Computed values

We ran PBEsol + a wind-force scattering model on the hop of a single Ta impurity into an adjacent Al vacancy in cubic Al (aluminium) (Fm-3m, No. 225) (jump distance 2.83 Å, fractional displacement (0, 0.5, 0.5)) (remark: the same calculation in r2SCAN missed its lab check) and found that its electromigration wind-force coefficient K, Z*_wind × ρ, with j parallel to the jump vector (negative = force in the direction of electron flow) is -1141 uOhm cm. We ran RPBE + a wind-force scattering model on the vacancy-mediated Au self-diffusion jump in monoclinic Al1 Au1 (P2_1/m, No. 11) (jump between equivalent 2e Au sites (nearest neighbor Al at 2.61 Å), distance 2.96 Å, vector (0.38, -0.5, 0.04) in fractional coordinates, β = 92°) (remark: the same calculation in r2SCAN missed its lab check) and found that its electromigration wind-force coefficient K, Z*_wind × ρ, with j parallel to the jump vector (negative = force in the direction of electron flow) is -255 uOhm cm.